## wurtzite zinc telluride [P6₃mc]
Stillinger-Weber (force field) results
B0: 51 GPa
measured: ZnTe (zincblende, F-43m): bulk modulus = 51 GPa

## monoclinic HfZrSi₄C₆ [Cm], (001)-plane biaxial strain: +2%
HSE06 results
average volume per atom: 12 A^3/atom